Calculated properties

When a ferroelectric Pca2_1 Hf0.5Zr0.5O2(001) film sandwiched between Mo(110) electrodes under short-circuit conditions (8 cation planes thick, ordered alloy, bcc Mo strained to fit the film, abrupt single-domain model, polarization counted from cubic fluorite, with Ti in place of all the outermost cations at its top interface, polarized toward the top interface) is calculated with PBEsol on r2SCAN+rVV10 geometries (remark: not checked against measurements), the electron barrier shift ΔΦe at the upper interface (nonstoichiometric minus stoichiometric) is 0.53 eV.